* amorphous InGaZnO₄ (a-InGaZnO₄), O atom (bonded to 1 In, 1 Ga and 1 Zn; 2.89 Å from the defect) at interstitial H (charge -1; as H on metal; nearest metals Zn at 1.8 Å, In at 2.0 Å, Ga at 2.8 Å, Ga at 3.1 Å and In at 3.2 Å): LAK on r²SCAN geometries (remark: such values missed their lab check; a learned potential made the glass; usually not the lowest form at this charge) quadrupole coupling C_Q of ¹⁷O 3.96 MHz
* a-In–Ga–Zn–O with cation ratio In:Ga:Zn = 2:1:1, O atom (bonded to 1 In, 2 Ga and 1 Zn at 1.91 to 2.62 Å), quenched sample no. 6, free of defects: r2SCAN meta-GGA (remark: such values missed their lab check; a learned potential made the glass) quadrupole coupling C_Q of ¹⁷O 2.84 MHz, field-gradient asymmetry η 0.38
* a-In–Ga–Zn–O with cation ratio In:Ga:Zn = 2:2:1, O atom (bonded to 2 In and 1 Ga at 1.83 to 2.13 Å), quenched sample no. 4, free of defects: HSE06 on r²SCAN geometries (remark: such values missed their lab check; a learned potential made the glass) quadrupole coupling C_Q of ¹⁷O 6.09 MHz
* a-In–Ga–Zn–O with cation ratio In:Ga:Zn = 5:1:3, O atom (bonded to 2 In and 2 Zn; 3.58 Å from the defect) at interstitial H (charge -1; as H on metal; nearest metals Zn at 1.7 Å, In at 1.7 Å, Zn at 2.5 Å, In at 3.1 Å and In at 3.3 Å): HSE06 on r²SCAN geometries (remark: such values missed their lab check; a learned potential made the glass; usually not the lowest form at this charge) quadrupole coupling C_Q of ¹⁷O 2.41 MHz
* a-In–Ga–Zn–O with cation ratio In:Ga:Zn = 2:1:3, O atom (bonded to 2 In and 2 Zn; 3.52 Å from the defect) at an O vacancy (charge 0; the missing O was bonded to 2 In and 2 Zn; nearest metals Zn at 1.6 Å, In at 1.7 Å, In at 2.4 Å, Zn at 2.4 Å and Zn at 3.7 Å): r2SCAN meta-GGA (remark: such values missed their lab check; a learned potential made the glass; the sign means little, as η is near 1) quadrupole coupling C_Q of ¹⁷O -1.97 MHz, field-gradient asymmetry η 0.93
* a-In–Ga–Zn–O with cation ratio In:Ga:Zn = 1:2:1, O atom (bonded to 1 In, 1 Ga and 1 Zn at 1.92 to 2.16 Å), quenched sample no. 1, free of defects: HSE06 on r²SCAN geometries (remark: such values missed their lab check; a learned potential made the glass) quadrupole coupling C_Q of ¹⁷O 5.43 MHz
* a-In–Ga–Zn–O with cation ratio In:Ga:Zn = 5:1:6, O atom (bonded to 1 In, 1 Ga and 2 Zn; 3.08 Å from the defect) at interstitial H (charge +1; as a hydroxyl; nearest metals Zn at 2.6 Å, Zn at 2.6 Å, In at 2.6 Å, Zn at 2.8 Å and Zn at 2.8 Å): LAK on r²SCAN geometries (remark: such values missed their lab check; a learned potential made the glass; includes a lasting rearrangement of the glass) quadrupole coupling C_Q of ¹⁷O -2.23 MHz
* a-In–Ga–Zn–O with cation ratio In:Ga:Zn = 1:1:4, O atom (bonded to 1 Ga and 3 Zn at 1.85 to 2.42 Å), quenched sample no. 4, free of defects: LAK on r²SCAN geometries (remark: such values missed their lab check; a learned potential made the glass) quadrupole coupling C_Q of ¹⁷O 2.53 MHz